compound; space group; case; theory; remark; result
trigonal AlGaN2; P3m1; neutral N vacancy (next to 1 Al and 3 Ga), 32-atom host supercell; r2SCAN; doubtful; "net spin moment of the cell 0.122 μB; largest spin moment on one atom 0.018 μB"
In5Al; Fmmm; -; PBEsol; -; density of states within about 0.4 eV of the Fermi level 0.455 states/eV per atom